Calculated properties

| formula | system | method | remark | result |
|---|---|---|---|---|
| bare rutile TiO$_{2}$(110) | ordered monolayer of the thiol C11H22S (R-SH → RS* + H*, R = undec-10-enyl, H* on a surface anion), grafting density 2.61 molecules/nm², 1 per simulation cell | rev-vdW-DF2 | this kind of calculation missed its lab check; sensitive to the slab's thickness; such changes were mostly too negative; protons moved, so the layer isn't quite the equation's product | work function shift ΔΦ on coating (vacuum-level step, excluding band bending) -1.21 eV |
| clean Ta(110) single-crystal surface | ordered monolayer of the phosphonic acid C11H25O3P (R-PO(OH)2 → RPO3H* + ½ H2, R = undecyl), grafting density 4.35 molecules/nm², 1 per simulation cell | r²SCAN+rVV10 on rev-vdW-DF2 geometries | this kind of calculation missed its lab check; such changes were mostly too negative | change in work function after coating (Δφ) -2.69 eV |
| clean Ag(111) single-crystal surface | ordered monolayer of the carboxylic acid C12H22O2 (R-COOH → RCOO* + ½ H2, R = undec-10-enyl), grafting density 3.97 molecules/nm², 2 per simulation cell | optB88-vdW on rev-vdW-DF2 geometries | this kind of calculation missed its lab check; such changes were mostly too negative; noisy by about 0.05 eV | change in work function after coating (Δφ) 0.19 eV |
| clean NiAl(110) surface | ordered monolayer of the phosphonic acid C11H23O3P (R-PO(OH)2 → RPO3H* + ½ H2, R = undec-10-enyl), grafting density 4.33 molecules/nm², 1 per simulation cell | BEEF-vdW on rev-vdW-DF2 geometries | this kind of calculation missed its lab check; such changes were mostly too negative | change in work function after coating (Δφ) -1.57 eV |
| bare w-ZnO(10$\bar{1}$0) | ordered monolayer of the carboxylic acid C13H23F3O2 (R-COOH → RCOO* + H*, R = 12,12,12-trifluorododecyl, H* on a surface anion), grafting density 2.39 molecules/nm², 2 per simulation cell | optB88-vdW on rev-vdW-DF2 geometries | this kind of calculation missed its lab check; such changes were mostly too negative | work function shift ΔΦ on coating (vacuum-level step, excluding band bending) -0.67 eV |
| bare Pt(111) | ordered monolayer of the carboxylic acid C7H5F9O2 (R-COOH → RCOO* + ½ H2, R = 1H,1H,2H,2H-perfluorohexyl), 3 molecules per nm², 1 per cell | optB88-vdW on rev-vdW-DF2 geometries | this kind of calculation missed its lab check; such changes were mostly too negative; noisy by about 0.05 eV | change in work function after coating (Δφ) -0.04 eV |
| bare Au(111) | ordered monolayer of the carboxylic acid C3H6O2 (R-COOH → RCOO* + ½ H2, R = ethyl), 3.92 molecules per nm², 2 per cell | r²SCAN+rVV10 on rev-vdW-DF2 geometries | this kind of calculation missed its lab check; such changes were mostly too negative; without the herringbone reconstruction | change in work function after coating (Δφ) -0.76 eV |
| bare RuAl(110) | ordered monolayer of the phosphonic acid C7H9O3P (R-PO(OH)2 → RPO3H* + ½ H2, R = benzyl), 3.99 molecules per nm², 2 per cell | optB88-vdW on rev-vdW-DF2 geometries | this kind of calculation missed its lab check; r2SCAN+rVV10's magnetism here may be an artefact; such changes were mostly too negative; noisy by about 0.05 eV | change in work function after coating (Δφ) -1.38 eV |
| bare Rh(111) | ordered monolayer of the phosphonic acid C18H39O3P (R-PO(OH)2 → RPO3H* + ½ H2, R = octadecyl), 4.6 molecules per nm², 2 per cell | BEEF-vdW on rev-vdW-DF2 geometries | this kind of calculation missed its lab check; such changes were mostly too negative | change in work function after coating (Δφ) -1.30 eV |
| pristine (001) facet of monoclinic-phase WO$_{3}$ | ordered monolayer of the carboxylic acid C7H5F9O2 (R-COOH → RCOO* + H*, R = 1H,1H,2H,2H-perfluorohexyl, H* on a surface anion), grafting density 3.69 molecules/nm², 2 per simulation cell | r²SCAN+rVV10 on rev-vdW-DF2 geometries | this kind of calculation missed its lab check; such changes were mostly too negative; protons moved, so the layer isn't quite the equation's product | work function shift ΔΦ on coating (vacuum-level step, excluding band bending) -0.67 eV |
| bare TiN(100) | ordered monolayer of the carboxylic acid C12H22O2 (R-COOH → RCOO* + ½ H2, R = undec-10-enyl), 3.2 molecules per nm², 2 per cell | rev-vdW-DF2 | this kind of calculation missed its lab check; such changes were mostly too negative | change in work function after coating (Δφ) 0.29 eV |
| 4H-SiC (0001) bearing a single OH on each uppermost Si atom | ordered monolayer of the silanetriol C12H12O3Si (O-H* + R-Si(OH)3 → O-Si(OH)2R* + H2O, R = biphenyl-4-yl), grafting density 4.88 molecules/nm², 2 per simulation cell | optB88-vdW on rev-vdW-DF2 geometries | this kind of calculation missed its lab check; on the hexagonally stacked one of this polytype's two terraces; such changes were mostly too negative; the silanes aren't cross-linked; the uncoated slab has two close forms, which differ in work function; a packing that reacted further is lower, so the layer may not last | work function shift ΔΦ on coating (vacuum-level step, excluding band bending) -0.59 eV |